First-principles data

crystal  system  method  remark  Fermi contact hyperfine constant of ⁷⁵As [MHz]  axial hyperfine interaction parameter b for ⁷⁵As (where A∥ = a + 2b) [MHz]
zinc-blende GaAs  tantalum replacing gallium, charge 0, spin 1, about Td symmetry, nucleus: As with 4 Ga at 2.45 to 2.46 Å, 6.2 Å from the atom with the most spin, mean of 12 alike  PBEsol on HSE06 geometries  the isotropic part lacks core polarization; in a test radical the isotropic part was over 25% off the all-electron value  5.96  0.54